Simulation summary

Q: What does MN15-L give for VSnSSe3 (Cm) (on the lattice of ZrSnSSe3)?
A: The magnetic moment per atom is 0.2 Bohr magnetons per atom.

Task: estimate the r²SCAN+rVV10 result for ordered MnS$_{0.75}$Se$_{0.25}$ (Cm, #8) (in the unit cell of Cd$_4$S$_3$Se).
Answer: magnetic moment per atom 2.5 Bohr magnetons per atom